DFT results

gray tin (Sn) (+1% biaxial strain in the (111) plane) was studied in LDA+SOC, where its density of electronic states g(E) within roughly 0.2 eV on either side of the Fermi level equals 0.079 states/eV per atom.

LaCeSb₂Te₂ [P4mm, no. 99] (-1.5% uniaxial strain along [100], other dimensions held) was studied in PBEsol (remark: doubtful), where its density of electronic states g(E) within roughly 0.2 eV on either side of the Fermi level equals 1.018 states/eV per atom and its DOS spin polarization near E_F equals 70.98 %.

Within r2SCAN, AlGa₂TiP₄ [Pm, no. 6] (on the lattice of InGa2AlP4) is found to have a density of electronic states g(E) within roughly 0.2 eV on either side of the Fermi level of 0.371 states/eV per atom, a DOS spin polarization near E_F of 92.67 % and a max. atomic spin moment m_s of 0.789 μB.

Within PBEsol, InSbPAs [Pmm2, no. 25] (+0.75% biaxial strain in the (010) plane) is found to have a density of electronic states g(E) within roughly 0.2 eV on either side of the Fermi level of 0.270 states/eV per atom, an E_strain of 0.654 meV atom⁻¹ and a mean in-plane normal stress in the tension-positive convention of 0.579 GPa.

GeSc2Se2Te2 [R3m] was studied in rev-vdW-DF2 (remark: doubtful), where its density of electronic states g(E) within roughly 0.2 eV on either side of the Fermi level equals 0.137 states/eV per atom.

MnZn3 [P-6m2] was studied in revTPSS (remark: not the ground state), where its density of electronic states g(E) within roughly 0.2 eV on either side of the Fermi level equals 0.656 states/eV per atom, its average electron speed at the Fermi level equals 3.981 10⁵ m/s, its DOS spin polarization near E_F equals -16.74 % and its max. atomic spin moment m_s equals 2.816 μB. Measurements on MnZn3 (α) find an ordered moment of 2.5 μB (for Mn, neutron diffraction).

Within PBE, SbPbS2 [P63/mmc] is found to have a density of electronic states g(E) within roughly 0.2 eV on either side of the Fermi level of 0.308 states/eV per atom.

ReSTe [P-6m2, no. 187] was studied in LDA, where its density of electronic states g(E) within roughly 0.2 eV on either side of the Fermi level equals 0.874 states/eV per atom.

Within rSCAN, MoTaS₃Se [P3m1, no. 156] is found to have a density of electronic states g(E) within roughly 0.2 eV on either side of the Fermi level of 0.416 states/eV per atom.

tetragonal WSi₂ (-3% uniaxial strain along [100], other dimensions held) was studied in PBE+SOC, where its density of electronic states g(E) within roughly 0.2 eV on either side of the Fermi level equals 0.101 states/eV per atom.

Within PBE, CrWGe₂Si₂ [Amm2, no. 38] (-1% biaxial strain in the (100) plane) (remark: doubtful) is found to have a density of electronic states g(E) within roughly 0.2 eV on either side of the Fermi level of 0.158 states/eV per atom.

Within LDA (VWN), Ti₂CCl₂ [P-3m1, no. 164] is found to have a density of electronic states g(E) within roughly 0.2 eV on either side of the Fermi level of 0.324 states/eV per atom.

Within LDA, Sn₂Cu₃Ni₂Co [Pm, no. 6] (+1.5% uniaxial strain along [100]) is found to have a density of electronic states g(E) within roughly 0.2 eV on either side of the Fermi level of 0.592 states/eV per atom, an E_strain of 0.985 meV atom⁻¹ and a uniaxial stress σ (positive in tension) of 1.685 GPa.

Rh₂Se₃ [R-3c, no. 167] (at 1.5 GPa) was studied in PBE (remark: doubtful), where its density of electronic states g(E) within roughly 0.2 eV on either side of the Fermi level equals 0.233 states/eV per atom.

Pb3GeSn2 [Imm2] was studied in r2SCAN, where its density of electronic states g(E) within roughly 0.2 eV on either side of the Fermi level equals 0.165 states/eV per atom.

MoSnS₄ [Cm, no. 8] (-4.5% biaxial strain in the (100) plane) was studied in revPBE, where its density of electronic states g(E) within roughly 0.2 eV on either side of the Fermi level equals 0.337 states/eV per atom.